Computed values

| crystal | symmetry | theory | result |
|---|---|---|---|
| Zn2MnWN4 | I-42m | r²SCAN | shear modulus 60.2 GPa; modulus of elasticity 160 GPa; lateral contraction ratio ν 0.33; crystallographic density D_x 7.14 g/cm3; bulk modulus −V(∂P/∂V) 153 GPa; universal anisotropy index A^U 0.52 |
| C13H13BrF3NO5 | P-1 | r2SCAN + SOC | valence-band spin splitting Δ_v 0.00 meV; spin-splitting parameter α of the valence band 0.00 eV Å; conduction-electron spin splitting 0.00 meV; spin-splitting strength α in the conduction band 0.00 eV Å |
| ScAlO3 perovskite | Pnma | r²SCAN | magnitude of C_Q(Al) 2.21 MHz; Al NQR frequency ν_NQR (highest line) 0.639 MHz |
| CaScAu4 | P4/mmm | r²SCAN | product of resistivity and electron mean free path along the least favourable axis 15.8 ×10⁻¹⁶ Ω m² |
| CsBaMn2I8 | P-3 | r2SCAN+U+rVV10 | mean Bader atomic volume of cesium 44.8 Å³; mean Bader atomic volume of barium 30.1 Å³; mean Bader atomic volume of manganese 16.0 Å³; mean Bader atomic volume of iodine 53.9 Å³ |
| Ba3Hf2TiO9 | P-3m1 | r²SCAN | energy above the ground-state hull 5 meV atom⁻¹; cohesive energy of the solid 6.84 eV atom⁻¹; crystallographic density D_x 7.64 g/cm3; formation energy per atom including spin-orbit coupling -3.565 eV atom⁻¹ |
| La3CoO7 | Cmcm | r2SCAN+U | normalized volume derivative of the magnetic moment, (V/M)(dM/dV) 1.30; bulk modulus −V(∂P/∂V) 107 GPa |
| HfNbZn6 | P4/mmm | r²SCAN | cell volume per atom 15.4 Å3/atom |
| PrNdO2(CN2) | P3m1 | r²SCAN | conduction-band effective mass 1.10 m0 |
| LaYIr | C2/m | r²SCAN | Ir 5d electron count per atom (filled states) 8.0; E_F-referenced center of mass of the occupied Ir 5d partial DOS -2.69 eV |
| Sc5In6 | Immm | r²SCAN | elastic constant C44 50.1 GPa; elastic constant C55 7.6 GPa; elastic constant C66 51.6 GPa |
| hexahydroborite (Ca[B(OH)4]2·2H2O) | - | r2SCAN+rVV10 | average Bader charge of Ca 1.65 e; average Bader charge of H 0.63 e; average Bader charge of B 2.44 e; average Bader charge of O -1.41 e |
| BaAl2Ge2 | I4/mmm | r²SCAN | shortest Al–Ge distance 2.58 Å; shortest Ba–Ge distance 3.50 Å |
| BaMg4Au2 | P42/mnm | r²SCAN | Fermi-level density of states 0.43 per eV per atom |
| LaMg2Al9 | R-3m | r²SCAN | incompressibility 72 GPa |
| ordered MgTe0.8Se0.2 | P3m1 | r2SCAN+rVV10 | shear modulus 13.2 GPa; modulus of elasticity 35.8 GPa; lateral contraction ratio ν 0.35; crystallographic density D_x 3.71 g/cm3; bulk modulus −V(∂P/∂V) 40.1 GPa; universal anisotropy index A^U 0.14 |